Crystal, Space group, Functional, Formation energy referenced to the Cm phases of Sc4In3AlN8 and Sc4Ga3AlN8 [meV per atom]
Al1 Ga1 In2 N8 Sc4, "Cm, monoclinic", WC, 5.741